First-principles data

NbB(010) (Cmcm)/WC(10-10) (P-6m2) interface, lattice match 2 | r2SCAN+rVV10 | work per unit area to separate the interface into two free surfaces: 5.26 J/m^2 | shortest interatomic distance across the interface: 2.03 angstrom | work function of the film minus that of the substrate: -1.32 eV